First-principles data

Formula; Space group; Theory; Remark; Mixing energy relative to Cs2SnBr4I2 and Cs2SnCl4I2 in the I4/mmm structure [meV/atom]
Cs2SnBrCl3I2; Fmm2; rSCAN; doubtful: it includes the strain energy of another functional's geometry; 1.897